First-principles data

DFT-HSE06 gives the hydrogen-hydrogen pair (H$_{i}$–H$_{i}$) in theta-Al$_2$O$_3$ (remark: shallow levels aren't counted) a highest stable charge state of 2 e and a minimum stable charge of -2 e.
DFT-HSE06 predicts that the strontium-hydrogen pair (Sr$_{La}$–H$_{i}$) in A-La$_2$O$_3$ (remark: the host may rearrange around Sr_La–H_i(+1); shallow levels aren't counted) has a highest stable charge state of 1 e.